DFT results

formula	system	method	remark	O 1s BE shift (initial state only) vs. mean O BE of the defect-free film [eV]	initial-state O 1s core-level shift (CLS) from the same atom's binding energy in the pristine structure [eV]
amorphous InGaZnO4	O atom (bonded to 2 In, 1 Ga and 1 Zn; 3.07 Å from the defect) at an O vacancy holding one H (charge +1; as H on metal; the missing O was bonded to 1 Ga and 3 Zn; nearest metals Zn at 1.8 Å, Zn at 1.9 Å, Zn at 2.6 Å, Ga at 3.0 Å and In at 3.4 Å)	r2SCAN	not checked against measurements; a learned potential made the glass; without the cell's charged background, about 0.2 eV higher per unit of positive charge; with the core hole its sign may differ	0.44	0.06